Dy2O12W3 (C2/c)
functional: r2SCAN
formation enthalpy: -2.88 eV per atom
lab value: formation enthalpy -4636 kJ/mol, or -2.826 eV/atom (298 K)

MoO6WZn2 (P21/c)
functional: r2SCAN+U
formation enthalpy: -1.87 eV per atom

WZn3Zr4 (P4/mmm)
functional: r2SCAN
formation enthalpy: -0.21 eV per atom

CoGa8Sc2 (P4/mmm)
functional: r2SCAN
formation enthalpy: -0.47 eV per atom

K2Se3U (C2/m)
functional: r2SCAN+rVV10
formation enthalpy: -1.61 eV per atom

Cu3PdSr4 (Pmm2)
functional: r2SCAN
formation enthalpy: -0.19 eV per atom

Cs2Hf2O5 (C2/m)
functional: r2SCAN
formation enthalpy: -3.03 eV per atom

FeNbNi2 (P4/mmm)
functional: r2SCAN
formation enthalpy: -0.08 eV per atom

Pd3Te (I-4)
functional: r2SCAN
formation enthalpy: -0.24 eV per atom

Au6Ba14Ir3 (P3m1)
functional: r2SCAN
formation enthalpy: -0.48 eV per atom

SrB2Cl8 (C2/c)
functional: r2SCAN+rVV10
formation enthalpy: -1.62 eV per atom

Ag4Ca3Mg2 (C2/m)
functional: r2SCAN
formation enthalpy: -0.24 eV per atom

CsVSeS2 (P-1)
functional: r2SCAN+rVV10
formation enthalpy: -1.18 eV per atom

BaPb2AtF5 (P4/nmm)
functional: r2SCAN
formation enthalpy: -2.80 eV per atom

Al2CuW (Cmmm)
functional: r2SCAN
formation enthalpy: -0.08 eV per atom

C26H26F6N8O6Si (P-1)
functional: r2SCAN+rVV10
formation enthalpy: -0.47 eV per atom